Simulation summary

[r2SCAN+rVV10] single Ru atom adsorbed on Cu(100) at a biaxial strain of −1.5%: energy change on exchange with a surface atom = -0.721 eV